Simulation summary

According to rev-vdW-DF2, the reaction Ru(chd)(CO)3* → Ru(chd)(CO)2* + CO* on Ru(0001) precovered with 7.5 CO per nm² (1.59 nm² cell, chd: 1,3-cyclohexadiene) has a transition-state Ru–C bond length for the bond being broken of 2.81 Å, an absolute value of the transition-state imaginary frequency, frozen slab of 74 cm^-1, a q_ads(TS), net Bader charge of -0.76 e and a ΔE_ZPE‡ for the forward reaction of -0.02 eV.
At the PBE0-D3(BJ)/SMD//B3LYP-D4 level, the oxidation of the Si-C bond in Si(OH)F2-CH3 (a low-k organosilicate cluster model) by HO2⁻ in aqueous solution (microsolvated by 3 additional H2O, c(etchant) = 1 mol/L, oxidation in multiple steps) (remark: this method missed its lab check; the change with temperature is unreliable) shows a log₁₀(k_TST/s⁻¹) per bond (80 °C, [etchant] = 1 M) of -2.1.
At the PBEsol ΔSCF on r2SCAN+rVV10 geometries level, an O atom (in C3H9O4Si; bonded to O and Si) of the adsorbed product of the step O-SiMe2(OMe)* + O3 → O-SiMe(OMe)(OOOMe)* (earlier: SiMe2(OMe)2 binds at O-H and loses OMe as MeOH) on silanol-terminated SiO2 (α-cristobalite, (101) face) with 4.9 single ≡Si–OH sites per nm² (adsorbed at an areal density of 0.61/nm²) (remark: not checked against measurements; the product may have lower forms; less sure, as electrons probably drifted into a level that the hole pulls down) shows an O 1s core-level shift with respect to O bound to another O in gaseous O3 of -2.92 eV.
According to HSE06, the Si_{Al}-V_{O} associate in θ-aluminum oxide (C2/m) (charge 0, spin 1/2, on the Al site with 4 O at a mean 1.77 Å and the O site with 3 Al at a mean 1.79 Å, about C1 symmetry, nucleus: O with 3 Al at 1.76 to 1.86 Å, 3.36 Å from the atom with the most spin) has a PAW-sphere p spin population of the atom of 0.010 electrons.
At the ωB97M-V/C-PCM//B3LYP-D4 level, H3O⁺-assisted hydrolysis of WO2(OH)–OWO2OH (a cluster mimicking WO3) at the W–O bond in water (microsolvated by 3 additional H2O, c(etchant) = 1 mol/L, bond hydrolysis) (remark: this method missed its lab check; the metal has fewer neighbors than in many solids, so may react far more easily than its film; the metal may hold too few waters; ωB97M-V's barriers on metals are below measured ones; forms with a further bridge, which can be much lower, were left out) shows a ΔG‡ at 25 °C (maximum rise in G from the reactants or any prior minimum) of 60.2 kJ mol⁻¹ and a log₁₀(k_TST/s⁻¹) per bond (25 °C, [etchant] = 1 M) of 2.2.
At the r2SCAN+rVV10 level, Si(100) slab with I surface coverage of 10.2 atoms per square nanometre, built from the bare p(2×2) surface with buckled dimers (1.18 nm² surface cell) (remark: a rebuilt layer, which a real surface needn't reach) shows an initial-state mean Bader charge of the surface silicon atoms that go on to bond 1 added I of -0.35 e, a ⟨q_Bader⟩ after modification, surface Si coordinated by 1 added I of 0.39 e, a mean d(Si–Si) of intact back bonds, pre-modification, surface Si receiving 1 added I of 2.334 Å and a mean interatomic distance along intact Si–Si back bonds in the modified surface, for surface Si binding 1 added I of 2.370 Å.
At the dielectric-dependent r2SCAN hybrid on r2SCAN geometries level, Na substituting for Ga at an a-type threading edge dislocation (TED) in gallium(III) nitride (GaN) (P6_3mc) (Burgers vector 1/3⟨11-20⟩, line along [0001], glide plane (1-100), core structure: 8 ring, one defect per 10.4 Å of line) (remark: the same calculation in r2SCAN missed its lab check in Si; the clean core has a lower form, which was corrected for; the core shifts or is rebuilt, so it depends on the defects' spacing) shows a binding energy to the dislocation (positive = attractive) for a mid-gap Fermi level, charge state -1 at the core and -2 in the bulk of 2.76 eV.
According to r2SCAN, Ca at the coincidence interface of Mo(001) with TiN(001) (one solute atom per 0.79 nm², matched at 8:9 surface cells, rotated by 45°, TiN strained by -0.7% and -0.7%) (remark: this method missed its lab check; an idealized interface, with no sites tried inside the TiN) has an effect of solute on work of separation, per solute atom, Rice-Wang (positive = cohesion-enhancing, negative = embrittling), TiN-side fracture surface carrying the solute of 0.50 eV and a change in ideal work of separation per unit area on solute segregation, solute remaining on the TiN surface of 0.10 J/m^2.
At the B3LYP-D4/C-PCM level, the aqueous cleavage of the Si-O bond of SiF3-OAl(OH)3⁻ (a cluster model of a silicate of Al) by F⁻ (3 further explicit waters, etchant at 1 mol/L, associative path) (remark: this method missed its lab check; continuum solvation is poor at so high a charge; the metal has fewer neighbors than in many solids, so may react far more easily than its film; the metal may hold too few waters; forms with a further bridge, which can be much lower, were left out) shows a rise in G at 25 °C evaluated between the same two points as the ωB97M-V barrier of 56.5 kJ mol⁻¹.
According to r2SCAN+rVV10, a C atom (bonded to 3 H and O) of intact adsorbed MeOH on chlorinated m-HfO2(-111) slab with Cl densities of 2.3 nm⁻² (terminal) and 6.9 nm⁻² (bridging) (adsorbed at an areal density of 0.76/nm²) has a bonded C–H distance of 1.09 Å, a bonded C–O distance of 1.44 Å and a height h above the top non-H atom of the adsorbate-free slab of 1.7 Å.
At the r2SCAN+rVV10 level, the etch step (*Si)GeCl3 → *SiCl + GeCl2(g) (GeCl2 leaving; once the site has reacted with 2 Cl2) on Si0.5Ge0.5(100)-(2×1), with one Cl on each dimer atom (at the Ge that starts bonded to Cl at 2.18, Cl at 2.18, Cl at 2.20, Cl at 2.77 and Si at 2.53 Å, whose 2.18 Å bond breaks, whose 2.53 Å bond breaks, 1.22 nm² cell) (remark: includes the strain of a crowded layer; may include the relief of strain in an etched pit; one random arrangement of the alloy; other bonds change too) shows a length of the new silicon–chlorine bond in the reaction product of 2.06 Å.
According to HSE06 + one-dimensional multiphonon theory, the F_{O} defect in rutile (titania) (net magnetization 0 μB (q = +1), 1 μB (q = 0)) (remark: depends on the cell's size; from an extrapolated curve; other routes probably dominate; such values missed their lab check badly, and real capture can be far faster) has a direct NMP electron capture cross section, 300 K, charge state +1 of 6.1e-17 cm², a direct NMP electron capture cross section, 150 K, charge state +1 of 1.5e-17 cm², a direct NMP electron capture cross section, 450 K, charge state +1 of 1.2e-16 cm², a direct multiphonon rate coefficient for electron capture at room temperature into the defect with initial charge q = +1 of 7.6e-10 cm³/s and an E_a of the electron capture cross section around 300 K, defect initially in charge state +1 of 0.05 eV.
According to r2SCAN, an O atom (bonded to 2 Ga and 1 Zn; 3.86 Å from the defect) at interstitial H (charge +1; as a hydroxyl; nearest metals Zn at 2.3 Å, Zn at 2.4 Å, Zn at 2.4 Å, Zn at 2.6 Å and Ga at 3.6 Å) in amorphous Ga-Zn oxide (Ga:Zn = 1:1) (remark: not checked against measurements; a learned potential made the glass; without the cell's charged background, about 0.2 eV higher per unit of positive charge; with the core hole its sign may differ) has an O 1s binding energy shift in the initial-state approximation, relative to the O mean in the pristine film of -0.03 eV and an O 1s binding energy shift in the initial-state approximation, relative to the same atom without the defect of 0.12 eV.
At the DD-PBE0 level, H in an interstitial position in amorphous In-Ga-Sn-Zn oxide (In:Ga:Sn:Zn = 2:1:1:2) (Fermi level at the conduction band edge, relative to ½H2) (remark: a learned potential made the glass; not checked against measurements) shows a spread (σ) between samples of the formation energy at the lowest-energy site, charge state +1 of 0.21 eV and a between-sample standard deviation of the formation energy at the energetically most favorable site for charge -1, with the -1 state restricted to the hydride of 0.32 eV.
At the RPBE//r2SCAN+rVV10 level, initially unpassivated tungsten (110) surface with iodine adsorbed to an areal density of 4.7 atoms/nm² (0.85 nm² surface cell) (remark: r2SCAN+rVV10 missed its lab check on level shifts) shows a work function Φ of 3.82 eV and a change in work function from the unmodified surface of -0.82 eV.
According to DD-PBE0 on HSE06 geometries, the Tc_{Zr} defect in m-zirconium dioxide (charge 0, spin 3/2, about C1 symmetry, nucleus: Zr with 7 O at 2.06 to 2.29 Å, 3.36 Å from the atom with the most spin) has a ∫(ρ↑ − ρ↓) dV over the atom's Voronoi cell of 0.007 electrons.
At the RPBE on rescaled r2SCAN geometries level, a free-standing [100] nanowire (d = 2.33 nm) of nickel monoaluminide (NiAl) (Pm-3m) (104 atoms per unit cell, composition Al52Ni52) (remark: this method missed its lab check on elements' work functions) shows a work function of 4.28 eV.
According to r2SCAN, the F_{O}-Mg_{Ti} associate in tetragonal STO (charge -1, on the O site with 2 Ti at 1.96 Å and 4 Sr at 2.76 Å, atom: Sr with 1 F at 2.60 Å and 11 O at 2.66 to 2.87 Å, 2.6 Å from the defect) has a Sr Bader charge q (ground state) of 1.63 e and a change in Sr Bader charge relative to the perfect crystal of 0.00 e.
At the LAK on r2SCAN geometries level, an H atom (neighbours Ga at 1.61 Å (which has 3 O), Ga at 1.91 Å (4 O); nearest O at 2.31 and 2.47 Å) at an O vacancy with one H 4.1 Å away (charge 0; as H on metal; the missing O was bonded to 1 In and 2 Ga; the metals nearest to the vacant site are In at 1.7 Å, Ga at 2.3 Å, Zn at 2.3 Å, Zn at 3.8 Å and Ga at 3.8 Å) in reduced-density amorphous InGaZnO4 (ρ = 4.75 g cm⁻³) (remark: not checked against measurements; a learned potential made the glass; this form is never the stable one in HSE06) shows a ¹H isotropic hyperfine parameter a of 11.7 MHz, a ¹H HFCC (smallest-magnitude principal component) of 10.2 MHz, an intermediate-magnitude principal value of the ¹H hyperfine tensor of 11.2 MHz and an A_max(¹H) (hyperfine principal value of largest magnitude) of 13.6 MHz.
At the PBEsol ΔSCF on r2SCAN+rVV10 geometries level, a Ti atom (in C6H18N3Ti; bonded to 3 N, and to O of the surface) of the adsorbed product of the step O-H* + Ti(NMe2)4 → O-Ti(NMe2)3* + HNMe2 on AlN(10-10) with one OH on each surface Al atom and one H on each surface N atom (adsorbed at an areal density of 1.08/nm²) (remark: its lab check passed, but had no case like this; the surface is metastable, as it has a lower form; its calibration, in a metal, may not carry over; the product may have lower forms; less sure for a transition metal in a compound) shows an E_B(Ti 2p3/2) (adsorbate-free surface E_vac = 0, calibrated to one experimental line) of 460.73 eV.
According to TASK on r2SCAN geometries, P6_3mc ZnO with a substitutional P_Zn concentration of 5.9×10²⁰ cm⁻³ (1.39% of Zn sites) (periodic dopant array, charge state q = 0, cell fixed to the undoped r2SCAN lattice, local symmetry 3m, no SOC) (remark: not checked against measurements; the Fermi level is uncertain) has an electron Fermi energy referenced to the conduction band edge of 1.417 eV.
According to DD-PBE0 on HSE06 geometries, the Al_{Zr}-Ta_{Hf} associate in ordered Hf0.5Zr0.5O2 (Pc) (polar orthorhombic phase, Hf and Zr in alternate (001) planes, charge -1, spin 1/2, about C1 symmetry, nucleus: Al with 5 O at 1.82 to 2.06 Å, part of the defect, 3.86 Å from the atom with the most spin) has an aluminum-27 nuclear quadrupole coupling eQV_zz/h of 6.86 MHz and a ∫(ρ↑ − ρ↓) dV over the atom's Voronoi cell of 0.000 electrons.
According to LAK on r2SCAN geometries, the P-4m2 phase of Si3Ge with tellurium substituted for 0.521% of its silicon atoms (1.9×10²⁰ dopants per cm³) (ordered alloy host, neutral dopants in a periodic supercell, site with 2 Si and 2 Ge neighbors, lattice fixed at undoped r2SCAN values, C_2v site, without spin-orbit coupling) (remark: not checked against measurements; another form is close in energy, and other methods may prefer it) has a Fermi level relative to the conduction band minimum in the rigid-band model of the undoped host with the same number of electrons of 0.202 eV and an electronic density of states at E_F from the undoped band structure, rigidly filled with the same number of conduction electrons of 2.4e+21 per eV per cm³.
According to HSE06, the Mg_{C}-N_{C} associate in cubic diamond (carbon) (charge +1, spin 1, about C3v symmetry, nucleus: C with 4 C at 1.52 to 1.55 Å, 2.31 Å from the atom with the most spin, mean of 3 alike) has an isotropic ¹³C hyperfine coupling constant of 12.6 MHz, an axial component b of the carbon-13 hyperfine tensor (A∥ = a + 2b) of 2.51 MHz, a ∫(ρ↑ − ρ↓) dV over the atom's Voronoi cell of 0.036 electrons, a s-orbital spin population in the atom's PAW sphere of 0.004 electrons and a PAW-sphere p spin population of the atom of 0.024 electrons.
At the r2SCAN level, Ru solute atom at a CSL interface of Cu(111) and W(110) (areal solute density 1/1.11 nm⁻², commensurate 10:8 surface cells, θ = 5.3°, ε(W) = -0.3%, -2.3%) (remark: not checked against measurements; an idealized interface, with no sites tried inside the W; the conductor would break within itself first) shows an energy change on moving the solute from a substitutional site in bulk copper to the tungsten fracture surface (negative if bound) of -1.00 eV.
According to rev-vdW-DF2, a cluster of 3 Bi atoms on a single layer of 1T-SnS2 (best structure from the search, no reaction with the substrate) (remark: the same calculation in r2SCAN+rVV10 missed its lab check; the intact adatom is only metastable) has a binding energy per atom relative to isolated adatoms (positive = bound) of 0.85 eV and a ΔE for detaching one adatom to infinite separation on the surface of 1.59 eV.
According to rev-vdW-DF2 on r2SCAN+rVV10 geometries, the reaction Si-C + HCl → Si-Cl + H-C of one molecule with one Si-C bond in amorphous SiOCN with 11% H (modelled as Si40O40N18C10H14) (at one 2.03 Å bond picked for a low transition state, with the attacked Si bonded to 1 O, 1 N and 2 C, and the leaving C to 4 Si at angles of 99°, 115° and 116° to the bond) (remark: barely checked against measurements; the glass is a bond-switching model; probably about 0.2 eV too low, to judge by coupled cluster on molecules; the highest of 2 saddles) has a ΔE‡ (relative to the separated gas molecule and glass) of 0.87 eV and a reaction barrier measured from the molecule's most stable state beside the bond of 1.42 eV.
According to r2SCAN, tantalum disilicide (TaSi2) (P6_222) (C40-type structure, tensile axis [0001], uniaxial stress state) (remark: not checked against measurements; approximate; only a few wavevectors were tested) has a true stress at the onset of the first instability (soft phonon mode) of 36.5 GPa and an engineering strain at which the crystal first becomes unstable in tension of 15.8 %.
At the B2GP-PLYP-D3(BJ)//ωB97X-D3(BJ) level, gaseous GeMe3(dmp) (name: (3-dimethylaminopropyl)trimethylgermane) (remark: not checked against measurements) shows a vertical IP of 8.19 eV and an ionization energy (adiabatic, cation rearranged) of 7.13 eV.
At the PBEsol level, one adsorbed platinum atom at a step with a triangular microfacet (B type) on the (0001) surface of magnesium (remark: the same calculation in r2SCAN+rVV10 missed its lab check on metal adatoms; the adatom is metastable, as it's lower once it enters or rearranges the surface) shows an E_ads(step foot) relative to the gas-phase atom (negative = exothermic) of -7.170 eV.
According to r2SCAN, Os diffusion by exchange with a vacancy in zirconium (Zr) (P6_3/mmc) (substituting for Zr, as a complex with a vacant Zr site) has a magnetic moment of Os in the lowest-energy state of 0 Bohr magnetons, a relaxation volume Ω_rel of the lowest-energy state of -26.1 Å^3 and a minimum Os-Zr distance in the ground state of 2.81 Å.
According to r2SCAN on r2SCAN+rVV10 geometries, an O atom (in C2H6InO3; bonded to H and O; donating an H bond to O) of the adsorbed product of the step O-InMe2* + O3 → O-InMe(CH2-OOOH)* (earlier: InMe3 binds at O-H and loses Me as CH4) on hydroxylated bixbyite In2O3(111), with 3.4 bridging OH per nm² (coverage 0.56 per nm²) (remark: the product may have lower forms; less sure, as electrons probably drifted into a level that the hole pulls down) has a Bader atomic charge q(O) in the core-hole final state, hole charge counted of -0.45 e and an adsorbate's uptake of Bader electrons in response to core ionisation (overstates the charge transfer) of 0.28.